Simulation summary

Compound & Symmetry & System & expt. & Theory & Result \\
\hline
B19 WIr & Pmma & -1.2% uniaxial strain along [001] & - & OFR2 & N(E) within ~0.2 eV of E$_{F}$ 0.600 states/eV per atom; mean Fermi speed 5.605 10⁵ m/s \\
Pd$_{5}$PbP & P4/mmm & - & - & LDA & N(E) within ~0.2 eV of E$_{F}$ 0.396 states/eV per atom \\
Pt2Ni & C2/m & - & - & GGA-PBEsol & N(E) within ~0.2 eV of E$_{F}$ 1.690 states/eV per atom; spin polarisation of the electronic states near the Fermi level -34.60 %; largest local magnetic moment (spin contribution) 0.644 μB \\
Hf5C4N & Immm & - & - & BLYP & N(E) within ~0.2 eV of E$_{F}$ 0.148 states/eV per atom \\
CoPt3 & Pm-3m & -1% biaxial strain in the (110) plane & unstrained CoPt3 (L1_2 ordered, Pm-3m): ordered moment = 1.64 μB (for Co, bulk, chemically ordered, polarized neutron scattering) & AM05 & N(E) within ~0.2 eV of E$_{F}$ 1.338 states/eV per atom; mean Fermi speed 3.430 10⁵ m/s; spin polarisation of the electronic states near the Fermi level -40.03 %; largest local magnetic moment (spin contribution) 1.873 μB; E$_{strain}$ 4.259 meV/atom; average of the two in-plane principal stresses (tension taken as positive) -4.820 GPa \\
BiHfBa$_2$O$_6$ & R$\bar{3}$, #148 & - & - & GGA-PBEsol & N(E) within ~0.2 eV of E$_{F}$ 0.246 states/eV per atom \\
MnAg$_{5}$ & Cmmm & - & - & r²SCAN & N(E) within ~0.2 eV of E$_{F}$ 0.322 states/eV per atom; spin polarisation of the electronic states near the Fermi level -17.56 %; Hill shear modulus 32.94 GPa; modulus of elasticity (Hill average) 89.14 GPa; largest local magnetic moment (spin contribution) 4.466 μB; Poisson's ratio from the Hill-averaged bulk and shear moduli 0.353 \\
Re$_{3}$S$_{4}$Se$_{2}$ & P3m1 & - & - & rev-vdW-DF2 & N(E) within ~0.2 eV of E$_{F}$ 0.963 states/eV per atom \\
CdCu$_{2}$ZnO$_{4}$ & Imm2 & - & - & r2SCAN+rVV10 & N(E) within ~0.2 eV of E$_{F}$ 0.394 states/eV per atom \\
NiV$_{2}$Se$_{6}$ & C2/m & keeping the NiNb$_{2}$Se$_{6}$ lattice & - & rVV10 & N(E) within ~0.2 eV of E$_{F}$ 0.332 states/eV per atom \\
WTeO$_{6}$ & - & 2D form & - & GGA-PBEsol & N(E) within ~0.2 eV of E$_{F}$ 0.610 states/eV per atom \\
Y$_{2}$PdMn$_{3}$Sn$_{4}$ & P$\bar{4}$m2 & keeping the Y$_{2}$PdMn$_{3}$Ga$_{4}$ lattice & - & HSE12 & N(E) within ~0.2 eV of E$_{F}$ 0.257 states/eV per atom; spin polarisation of the electronic states near the Fermi level 7.19 %; largest local magnetic moment (spin contribution) 4.347 μB \\
Au4Ga3Bi3 & P3m1 & -1% biaxial strain in the (0001) plane & - & LDA & N(E) within ~0.2 eV of E$_{F}$ 0.439 states/eV per atom \\
Ru$_{8}$Ga & I4/mmm & keeping the Cu$_{8}$Ga lattice & - & r²SCAN & N(E) within ~0.2 eV of E$_{F}$ 0.669 states/eV per atom; Hill shear modulus 254.5 GPa; modulus of elasticity (Hill average) 664.9 GPa; stiffness matrix element C11 965.4 GPa; stiffness matrix element C12 328.7 GPa; stiffness matrix element C13 437.6 GPa \\
Sc$_{3}$InO & Pm$\bar{3}$m & uniaxially strained by +1.5% along [111] & - & r²SCAN & N(E) within ~0.2 eV of E$_{F}$ 0.675 states/eV per atom; E$_{strain}$ 2.005 meV/atom; uniaxial tensile stress (negative in compression) 2.478 GPa \\
RhNi$_{3}$Cu$_{4}$ & I4/mmm & - & - & GGA-PBEsol & N(E) within ~0.2 eV of E$_{F}$ 1.457 states/eV per atom; spin polarisation of the electronic states near the Fermi level -43.44 %; largest local magnetic moment (spin contribution) 0.437 μB \\